{"compound": "LiHSe", "space_group": "Ama2, #40", "method": "PET-MAD-S 1.6 (machine-learned potential)", "volume [Å³/atom]": 18.2}
{"compound": "lanthanum sulfide La2S3", "space_group": "R-3c, #167", "experimental value": "La2S3 (phase not stated): band gap 2.77 eV", "method": "r2SCAN", "calculated band gap [eV]": 3.07}